Calculated properties

compound & symmetry & system & functional & remark & ²⁹Si isotropic hf coupling (A$_{xx}$ + A$_{yy}$ + A$_{zz}$)/3 [MHz] & ²⁹Si dipolar hyperfine coupling T (A∥ = a$_{iso}$ + 2T) [MHz] \\
\hline
4H-SiC & P63mc & Mg on Si's site next to Si on C's site, 4H polytype, charge +1, spin 1/2, on the hexagonal site of Si and the quasi-cubic site of C, about Cs symmetry, nucleus: Si with 3 C at 1.86 to 1.89 Å and 1 Si at 2.47 Å, 2.47 Å from the atom with the most spin, mean of 2 alike & HSE & this charge is never the stable one; the isotropic part lacks core polarization & -106 & -23.5 \\
diamond cubic silicon & Fd$\bar{3}$m, #227 & defect pair of Sn at a substitutional site and the Cr interstitial, charge +1, spin 5/2, about C2v symmetry, nucleus: Si with 4 Si at 2.32 to 2.36 Å, 4.83 Å from the atom with the most spin, mean of 2 alike & HSE & the isotropic part lacks core polarization & -3.80 & -0.26 \\
β-silicon nitride & - & Ir interstitial, charge +1, spin 1, about S6 symmetry, nucleus: Si with 4 N at 1.72 to 1.76 Å, 3.47 Å from the atom with the most spin, mean of 6 alike & DD-PBE0 on HSE06 geometries & the isotropic part lacks core polarization & 1.84 & -0.30 \\
hafnium orthosilicate & I4$_1$/amd, #141 & defect pair of B replacing Si and Ti replacing Hf, charge 0, spin 1/2, about Cs symmetry, nucleus: Si with 4 O at 1.61 to 1.63 Å, 3.87 Å from the atom with the most spin & r2SCAN on HSE06 geometries & a lower, rearranged state exists; the isotropic part lacks core polarization & 1.59 & -0.23 \\
zinc-blende Si$_{0.5}$Ge$_{0.5}$ & F$\bar{4}$3m, #216 & Zn interstitial, an ordered alloy, charge +1, spin 1/2, about Td symmetry, nucleus: Si with 4 Ge at 2.40 Å, 4.63 Å from the atom with the most spin, mean of 12 alike & r2SCAN on HSE06 geometries & the isotropic part lacks core polarization & -5.58 & -1.29 \\
zircon (ZrSiO$_4$) & - & defect pair of La replacing Zr and the H interstitial, charge -1, spin 1/2, about C1 symmetry, nucleus: Si with 4 O at 1.59 to 1.68 Å, 3.94 Å from the atom with the most spin & PBEsol on HSE06 geometries & this charge is never the stable one; the isotropic part lacks core polarization & -5.08 & -0.30 \\
low quartz (silicon dioxide) & - & defect pair of B replacing Si and Hf replacing Si, charge 0, spin 1/2, about C1 symmetry, nucleus: Si with 4 O at 1.61 to 1.63 Å, 3.89 Å from the atom with the most spin & r2SCAN on HSE06 geometries & the isotropic part lacks core polarization & 1.57 & -0.15 \\